Calculated properties

When Ta6C5 (space group #12) is calculated with WC, the electronic density of states near the Fermi level (within about 0.4 eV) is 0.322 states/eV per atom.